First-principles data

formula & symmetry & case & method & remark & result \\
\hline
aqueous conversion of [Si(H2SiO4)(H3SiO4)(OH)2]⁻ (tetrahedral, singlet, ligand bound by 2 O, protonated at O ×5) to [SiO(H3SiO4)2(OH)]⁻ (tetrahedral, singlet, ligand bound by 2 O, protonated at O ×6) & - & balanced by liquid water; ligand, in any protonation state: silicate & PBE0-D3(BJ)/SMD//B3LYP-D4 with no outer waters & not checked against measurements & standard Gibbs energy change at 25 °C 13.6 kJ/mol \\
the reaction Ta(N(CH3)2)5* → Ta(CH3NCH2)(N(CH3)2)4* + H* on N-terminated ε-TaN(10-11) & - & - & harmonic transition-state theory on optB88-vdW//rev-vdW-DF2 & the same calculation in rev-vdW-DF2 missed its lab check on barriers & log10 of the forward rate constant in s⁻¹ (200 °C) 9.9; log10 of the forward rate constant in s⁻¹ (300 °C) 10.4; log10 of the forward rate constant in s⁻¹ (400 °C) 10.8; log10 of the backward rate constant in s⁻¹ (300 °C, per site at unit coverages) -2.5; log10 of the reaction probability per collision from the gas (300 °C) 0.0 \\
4H-SiC & P6$_{3}$mc, #186 & V$_{C}$–Cl$_{C}$ pair, C(h)–C(h) pair, M = 1 μB (q = 0), M = 0 μB (q = -1) & DFT (r2SCAN) & this method missed its lab check & transition level above valence band (0/-1) 2.41 eV; transition level below conduction band (0/-1) 0.19 eV \\
0.25 ML O(hcp)/Ru(0001)-(2×2) & - & Cl atom (in ClMoO2; bonded to Mo, and to Ru of the surface) of the adsorbed product of the step MoO2Cl2 → MoO2Cl* + Cl*, surface concentration Γ = 0.99 nm⁻² & RPBE ΔSCF on r²SCAN+rVV10 geometries & not checked against measurements; the product may have lower forms & core-level Cl 2p3/2 binding-energy shift (relative to Cl bonded to Mo in gaseous MoO2Cl2, after adding the adsorbate-free surface's work function) -2.55 eV \\
O vacancy binding two H atoms in amorphous In-Ga-O (In:Ga = 2:1) & - & averaged over sites & DD-PBE0 + transition-state theory with r²SCAN prefactors & a learned potential made the glass; not checked against measurements; only 4 of 8 sites gave a value; in r2SCAN it would probably ionise first at some sites & log10 of the lowest-barrier hop's rate per second (charge 0, from two H on metals to one H on metal and a hydroxyl, at 100 °C) -3.8; log10 of the lowest-barrier hop's rate per second (charge 0, from two H on metals to one H on metal and a hydroxyl, at 250 °C) 1.1; log10 of the lowest-barrier hop's rate per second (charge 0, from two H on metals to one H on metal and a hydroxyl, at 400 °C) 3.8 \\
zinc blende AlP & F-43m, #216 & B$_{P}$, net charge -2 per defect, number density 1 x 10^20/cm^3, scattering by free charge carriers excluded & r²SCAN + T-matrix and Boltzmann transport & this method missed its lab check on dopants that give free carriers & lattice thermal conductivity at 300 K (with only the defect's mass change) 89.2 W/(m K) \\
amorphous Al2O3 with 7.2 OH per nm² & - & MoF6 adsorbed on a full inhibitor layer of acetic acid (bound by AcOH + OH* → C2H3O2* + H2O; 5.4 per nm²), less one molecule per cell,, 1.11 nm² cell & rev-vdW-DF2//r²SCAN+rVV10 & not checked against measurements; one patch of a glass that a learned potential made; the reference layer relaxed to a lower form; the slab has a lower form & molecular adsorption energy (negative if bound) -0.36 eV \\
Si–Ge bond cleavage in SiH$_{2}$(OH)-Ge(SiH$_{3}$)$_{3}$ (a cluster model of SiGe) by HF$_{2}$⁻ in aqueous solution & - & explicit solvation by 3 further H2O, 1 mol dm⁻³ etchant, by an associative mechanism & ωB97M-V/C-PCM//B3LYP-D4 & this method missed its lab check; in ωB97M-V/SMD it lies below a neighboring minimum, so is no barrier from that side; the vibrations don't confirm a saddle & Gibbs energy of the second transition state relative to the separated reactants (Si-Ge breaks, 25 °C) 22.8 kJ/mol \\